{"compound": "ZnNi9O10", "space_group": "No. 2", "system": "(2-21) face", "method": "r²SCAN+U", "ionization potential (IP) [eV]": 5.15}
{"compound": "NaTl2MoF6", "space_group": "No. 225", "system": "(110) face", "method": "r²SCAN+U", "ionization potential (IP) [eV]": 5.65}
{"compound": "Tm6RuO12", "space_group": "No. 148", "method": "DFT (r2SCAN)", "remark": "4f moments left out; the magnetic order is undecided", "maximum on-site magnetic moment [μB]": 1.11, "saturation magnetic polarisation Js [T]": 0.10, "spin polarization ratio at the Fermi energy (absolute value) [%]": 100, "energy advantage of parallel spin alignment over the best alternative arrangement [meV per magnetic atom]": 0.0}
{"compound": "Ca2V3O8", "space_group": "No. 12", "method": "Boltzmann equation in r²SCAN+U", "proportion of κ_lat due to intermode phonon tunnelling at room temperature (Boltzmann transport, r²SCAN+U) [%]": 10.10, "mean phonon Γ/ω at room temperature (r2SCAN+U BTE) [%]": 3.50}
{"compound": "Ba3Lu4O9", "space_group": "No. 155", "method": "r²SCAN0", "magnetization M [μB/atom]": 0.00}
{"compound": "YMgCu4", "space_group": "No. 216", "method": "DFT (r2SCAN)", "magnetization M [μB/atom]": 0.00}
{"compound": "β-copper(II) orthovanadate", "method": "r²SCAN+U", "incompressibility [GPa]": 84, "lab value": "Cu3V2O8 (phase not stated): bulk modulus = 52 GPa"}
{"compound": "olivine-type CaMgGeO4", "method": "perturbation theory (r²SCAN)", "electronic relative permittivity εel provided to AMSET": 3.0}
{"compound": "SbSiTe3", "space_group": "No. 148", "system": "temperature: 600, bands: hse06, carriers: electrons, doping: 19", "method": "r²SCAN's bands fitted to HSE06's (without spin-orbit coupling)", "HSE06 band gap of the band structure used [eV]": 0.92}
{"compound": "LiCdGe", "space_group": "No. 187", "method": "DFT (r2SCAN)", "atomic volume [Å3/atom]": 19.3}
{"compound": "Ba7SrTi8O24", "space_group": "No. 107", "method": "MPB, on r²SCAN with the gap of HSE06", "short-wavelength limit of anomalous group-velocity dispersion in a waveguide [nm]": 676}
{"compound": "BaMg5Ga3", "space_group": "No. 63", "method": "DFT (r2SCAN)", "crystallographic density Dx [g/cm³]": 3.54, "signed distance to the hull of all other phases (positive above) [meV/atom]": 24, "cohesive energy [eV atom⁻¹]": 2.38, "density of states at the Fermi level [per eV per atom]": 0.39}